Calculated properties

[SevenNet-l3i5 (machine-learned potential)] TiNb5Al2 (P-4m2): lowest optical phonon at the zone centre (negative if imaginary) = 116.9 cm⁻¹
[r2SCAN+D3(BJ)] C10H12N2 (Cc, #9), at 1.5 GPa: lowest optical phonon at the zone centre (negative if imaginary) = 18.25 cm⁻¹
[DFT-PBEsol] Sc3Au2Cu (P-3m1, #164): lowest optical phonon at the zone centre (negative if imaginary) = 29.56 cm⁻¹
[PET-MAD-S 1.6 (machine-learned potential)] Ga5AlN2Sb4 (C2): lowest optical phonon at the zone centre (negative if imaginary) = 56.44 cm⁻¹
[HSE06+D3(BJ)] C4H5N3Te (P-1): lowest optical phonon at the zone centre (negative if imaginary) = 29.47 cm⁻¹
[DFT-HSE06] PdPtLiZn (I4/mmm): lowest optical phonon at the zone centre (negative if imaginary) = 91.87 cm⁻¹
[DFT-PBEsol] LaIrGa2 (Cmcm): lowest optical phonon at the zone centre (negative if imaginary) = 57.88 cm⁻¹
[PET-OMat-S (machine-learned potential)] Pt3CuZn4 (Cmcm, #63): lowest optical phonon at the zone centre (negative if imaginary) = 52.61 cm⁻¹
[PET-OMAD-S (machine-learned potential)] CoPdSe3 (R3c, #161): lowest optical phonon at the zone centre (negative if imaginary) = 106.5 cm⁻¹
[PET-OMat-S+D3(BJ) (machine-learned potential)] BGa3Al3Sb7 (R3m, #160): lowest optical phonon at the zone centre (negative if imaginary) = 26.69 cm⁻¹
[MACE-MPA-0 (machine-learned potential)] Na2LiFeH6 (P-3m1, #164): lowest optical phonon at the zone centre (negative if imaginary) = 123.5 cm⁻¹
[DFT-PBEsol] Ti4IrNi3 (R-3m, #166): lowest optical phonon at the zone centre (negative if imaginary) = -83.68 cm⁻¹